| formula | space group | theory | result |
|---|---|---|---|
| LiGdPdSn | F-43m | r²SCAN | ΔE to next VB (same spin) 0.23 eV |
| GdKMgTe3 | Cmcm, orthorhombic | r2SCAN+rVV10 | ΔE to next VB (same spin) 0.00 eV |
| Bi4Cu3V2O14 | P-1 | r²SCAN | ΔE to next VB (same spin) 0.20 eV |
| B2CuO6Sr2 | C2/m, monoclinic | r²SCAN | ΔE to next VB (same spin) 0.29 eV |
| CeF8Fe2 | Cm, monoclinic | r2SCAN+U | ΔE to next VB (same spin) 2.21 eV; E_VBM − E_VBM(opposite spin) 0.43 eV |
| Br5Pr2 | P21/m, monoclinic | r2SCAN+rVV10 | ΔE to next VB (same spin) 0.00 eV |
| Fe2I8NaRb | P-3, trigonal | r2SCAN+U+rVV10 | ΔE to next VB (same spin) 0.00 eV |
| La2CoF8 | C2/m | r2SCAN+U | ΔE to next VB (same spin) 0.20 eV; E_VBM − E_VBM(opposite spin) 0.81 eV |